Computed values

[rev-vdW-DF2] rhombohedral Au-In compound Au3In4 in No. 166: electronic DOS in a window of about ±0.2 eV centered on the Fermi energy = 0.367 states/eV per atom
[HSEsol+SOC] orthorhombic niobium diantimonide in No. 71: electronic DOS in a window of about ±0.2 eV centered on the Fermi energy = 0.730 states/eV per atom
[r2SCAN+SOC] trigonal Al-Ir-Sn compound AlIr2Sn2 in No. 164: electronic DOS in a window of about ±0.2 eV centered on the Fermi energy = 0.230 states/eV per atom
[HSE06] Sc3As2S in P-3m1: electronic DOS in a window of about ±0.2 eV centered on the Fermi energy = 0.245 states/eV per atom, Voigt–Reuss–Hill shear modulus = 65.46 GPa, aggregate Young's modulus Y (VRH) = 159.7 GPa, elastic stiffness c11 = 177.9 GPa, elastic stiffness c12 = 47.93 GPa, elastic stiffness c13 = 59.75 GPa
[HSE06] orthorhombic Y-Pt-Ag compound YPtAg in No. 63: electronic DOS in a window of about ±0.2 eV centered on the Fermi energy = 0.378 states/eV per atom
[LDA] hexagonal tantalum monosulfide in No. 187: electronic DOS in a window of about ±0.2 eV centered on the Fermi energy = 0.572 states/eV per atom, avg. Fermi velocity v_F = 6.645 10⁵ m/s
[WC] tetragonal W-Pt-Rh compound WPtRh in No. 107: electronic DOS in a window of about ±0.2 eV centered on the Fermi energy = 0.735 states/eV per atom, avg. Fermi velocity v_F = 5.115 10⁵ m/s
[optB88-vdW] monoclinic MgSiSb2 in No. 8: electronic DOS in a window of about ±0.2 eV centered on the Fermi energy = 0.108 states/eV per atom
[HSE06] tetragonal scandium selenide (Sc2Se) in No. 129: electronic DOS in a window of about ±0.2 eV centered on the Fermi energy = 0.510 states/eV per atom
[HSE06] In2AlAs3 in Cm: electronic DOS in a window of about ±0.2 eV centered on the Fermi energy = 0.294 states/eV per atom
[WC] cubic nickel antimonide (Ni3Sb) in No. 221: electronic DOS in a window of about ±0.2 eV centered on the Fermi energy = 0.912 states/eV per atom, avg. Fermi velocity v_F = 2.664 10⁵ m/s
[LDA] trigonal Hf3S2Se2Te2 in No. 156: electronic DOS in a window of about ±0.2 eV centered on the Fermi energy = 0.250 states/eV per atom
[HSEsol] CaLaPdZn2 in Imm2: electronic DOS in a window of about ±0.2 eV centered on the Fermi energy = 0.587 states/eV per atom, Voigt–Reuss–Hill shear modulus = 21.59 GPa, aggregate Young's modulus Y (VRH) = 57.73 GPa, Poisson's ratio (Voigt–Reuss–Hill average) = 0.337, longitudinal sound velocity v_l (polycrystalline) = 3.755 km/s, shear sound speed (polycrystalline) = 1.862 km/s
[PBEsol] Ni2Ag3 in R-3m, on the lattice of Pt2Ag3: electronic DOS in a window of about ±0.2 eV centered on the Fermi energy = 0.985 states/eV per atom, electron spin polarization in an energy window around E_F = -46.94 %, largest on-site spin moment = 0.318 μ_B
[WC] full-Heusler MnCo2Ge: electronic DOS in a window of about ±0.2 eV centered on the Fermi energy = 0.326 states/eV per atom, avg. Fermi velocity v_F = 4.974 10⁵ m/s, electron spin polarization in an energy window around E_F = 98.13 %, largest on-site spin moment = 2.921 μ_B; vs observed: ordered moment 3.61 μB (for Mn, spin moment, neutron scattering)
[r2SCAN+SOC] EuGe2-type barium disilicide, uniaxially strained by -2.4% along [11-20]: electronic DOS in a window of about ±0.2 eV centered on the Fermi energy = 0.279 states/eV per atom, avg. Fermi velocity v_F = 5.724 10⁵ m/s, total energy per atom referenced to zero strain = 4.572 meV per atom, uniaxial stress σ (positive in tension) = -2.456 GPa